formula & system & method & remark & Arrhenius E$_a$ for molecular desorption at 250 °C [eV] & log10 of the frequency factor for molecular desorption in s⁻¹ at 250 °C & common logarithm of k$_{des}$ in s⁻¹ for the molecularly adsorbed species leaving intact at 150 °C & common logarithm of k$_{des}$ in s⁻¹ for the molecularly adsorbed species leaving intact at 250 °C & common logarithm of k$_{des}$ in s⁻¹ for the molecularly adsorbed species leaving intact at 350 °C & common logarithm of k$_{des}$ in s⁻¹ for the molecularly adsorbed species leaving intact at 450 °C \\
\hline
amorphous SiO$_2$ with 4.1 OH/nm² & bis(ethylbenzene)molybdenum adsorbed, 1.45 nm² cell & transition-state theory on r2SCAN+rVV10 & not checked against measurements; one patch of a glass that a learned potential made; the slab has a lower form & 1.10 & 18.4 & 5.3 & 7.8 & 9.5 & 10.7 \\